First-principles data

Sr2Ca2SnGe [Pmn21] / vdW-DF-C09 / mixing energy relative to SrCaSn and SrCaGe in the Pnma structure: 8.572 meV atom⁻¹